| Crystal | Symmetry | System | Method | Remark | Result | experimental value |
|---|---|---|---|---|---|---|
| (0 1 0)-oriented Ba2Zn2PAsO surface | Cm | 6.1 Å thick | GAM | - | ionization energy 3.63 eV | - |
| La2Ni3Pd2Au2 | Fmm2 | - | r²SCAN | - | density 11.07 g/cm³; mean distance to the nearest neighbour 2.711 Å; lattice constant a 5.221 Å; lattice constant b 13.40 Å; lattice constant c 9.094 Å; mean distance from Pd to its 11 nearest neighbours 2.920 Å | - |
| (0 1 0)-oriented La2NiAgZn surface | P2_1/m | 6.7 Å thick | HISS+SOC | - | density of states within about 0.2 eV of the Fermi level 0.600 states/eV per atom | - |
| (1 1 0)-oriented MgZrIrIn surface | F-43m | 9.3 Å thick | TPSS | - | work function 3.72 eV | - |
| L12 Pt3In | Pm-3m | - | r2SCAN+D3(BJ)+SOC | - | calculated band gap 0.00 eV | band gap = 0 eV (Cu3Au type, a metal, no gap) |
| LaVO4 (lanthanum vanadate) | P4/nbm | (1 0 0) surface, 5.7 Å thick | r²SCAN | - | calculated smallest direct gap 3.630 eV | - |
| Hf2Si | I4/mcm | Sn substituting for Si, 1 in 8 | r²SCAN | - | lattice constant a 6.602 Å; lattice constant c 5.225 Å; mean distance from the doped site to its 10 nearest neighbours 2.846 Å; change in volume per atom 2.415 % | - |
| Zr6InC | R-3 | N-on-C substitution, substitution level 1/4 | r²SCAN | - | lattice constant a 8.630 Å; lattice constant c 7.792 Å; mean distance from the doped site to its 6 nearest neighbours 2.250 Å; change in volume per atom -0.549 % | - |
| Pt2Au4GaSn5 | P1 | middle pair | PBEsol | - | density of states within about 0.4 eV of the Fermi level 0.393 states/eV per atom; interaction energy of the pair (negative for attraction) 0.028 eV | - |
| AuCu3 | Pmmm | - | PBEsol | - | density of states within about 0.2 eV of the Fermi level 0.297 states/eV per atom; mean Fermi velocity 9.338 10⁵ m/s; shear modulus (Hill average) 45.46 GPa; Young's modulus (Hill average) 125.2 GPa; Poisson's ratio (Hill average) 0.377; longitudinal speed of sound in a polycrystal 4.280 km/s | AuCu3 (fcc, Fm-3m): Young's modulus = 114.74 GPa (polycrystal) |
| Ni5Al | Cmmm | Pt-on-Ni substitution (site 2 of 3), substitution level 1/30 | r²SCAN | - | density of states within about 0.4 eV of the Fermi level 0.830 states/eV per atom; spin polarisation near the Fermi level -53.43 %; net spin moment of the cell 13.29 μB; largest spin moment on one atom 0.558 μB | - |
| (11-20)-oriented Mn2AuN surface | R-3m | 5.7 Å thick | PBEsol | - | magnetic moment 1.29 μB per atom | - |
| Sr2Au2Sb | Immm | - | r2SCAN+SOC | - | calculated band gap 0.00 eV | - |
| MgScTiS4 | Imma | - | SevenNet-0 (machine-learned potential) | - | formation energy -1.56 eV per atom | - |
| K2TiRuO6 | Fm-3m | neutral antisite Ru on the Ti sublattice, 40-atom cell, μi = μi(pure element) | PET-MAD-S 1.6 (machine-learned potential) | - | formation energy 6.97 eV | - |
| Pt2Ag3 | I4/mmm | (101) surface, 5.5 Å film | HSE06 | - | calculated band gap 0.00 eV | - |
| ZrSiO4 (zirconium silicate) | I4_1/amd | - | WC | - | calculated widest gap near the Fermi level 4.471 eV; calculated gap between filled and empty levels 4.471 eV | band gap = 6.5 eV (body-centred tetragonal, approximate experimental value) |
| BaSr4Ca | P4/mmm | (110) surface, 13.3 Å film | r2SCAN+SOC | - | density of states within about 0.2 eV of the Fermi level 1.385 states/eV per atom | - |
| U2Ni2Sn | P4/mbm | (100) surface, 6.7 Å film | LDA | - | density of states within about 0.2 eV of the Fermi level 2.231 states/eV per atom; spin polarisation near the Fermi level 38.40 %; largest spin moment on one atom 1.001 μB | - |
| Si3C2 | Imm2 | - | AM05 | - | density of states within about 0.4 eV of the Fermi level 0.089 states/eV per atom | - |
| (1 0 0)-oriented Ca2ZnN2 surface | I4/mmm | 7.1 Å thick | vdW-DF-cx | doubtful: it includes the strain energy of another functional's geometry | surface energy 1.40 J/m² | - |
| RbNaO | P4/nmm | neutral vacant Na site, 24-atom cell, μi = μi(pure element) | PBEsol | - | formation energy 2.20 eV | - |
| Zr6BiSb | Pm-3 | Ag-on-Bi substitution, substitution level 1/4 | r2SCAN-L | - | density of states within about 0.4 eV of the Fermi level 1.270 states/eV per atom | - |
| TiCuAl6 | P4/mmm | W substituting for Ti, 1 in 4 | r²SCAN | - | lattice constant a 3.885 Å; lattice constant c 7.979 Å; mean distance from the doped site to its 12 nearest neighbours 2.769 Å; change in volume per atom -0.467 % | - |